Compound, Space group, Case, Theory, Remark, Result
Cd4HgSeTe4, P1, "Ga substituting for Cd (site 4 of 4), 1 in 12", PBEsol+D3(BJ), -, computed gap between filled and empty levels 0.000 eV
wurtzite InN, P63mc, "Nb substituting for In, 1 in 18", MS0, -, computed gap between filled and empty levels 0.000 eV
orthorhombic AgAsS, Pnma, "Bi_As, substituted fraction x = 1/8", PBEsol, -, computed gap between filled and empty levels 0.000 eV
monoclinic ordered In0.8Ga0.2P0.8Sb0.2, Cm, "Se_P (site 2 of 4), substituted fraction x = 1/12", r2SCAN, -, computed gap between filled and empty levels 0.000 eV
trigonal ordered Ba0.5Ca0.5AgAs, P-3m1, "Au_Ag, substituted fraction x = 1/8", r2SCAN+rVV10, -, computed gap between filled and empty levels 0.000 eV
chalcopyrite-type ZnSnSb2, -, "Mn_Sn, 25% Mn-doped", HSE06, "doubtful: the moment doesn't fit the electron count, so bands are partly filled on this k-mesh", computed gap between filled and empty levels 0.000 eV; net spin moment of the cell 4 μB; largest spin moment on one atom 4.291 μB
monoclinic ordered SnSi1.5Ge1.5C, C2, "Sb_Sn, substituted fraction x = 1/6", BLYP, -, computed gap between filled and empty levels 0.000 eV
monoclinic Sr2Zn2As3, C2/m, "Al_Zn (site 1 of 2), substituted fraction x = 1/12", N12, -, computed gap between filled and empty levels 0.000 eV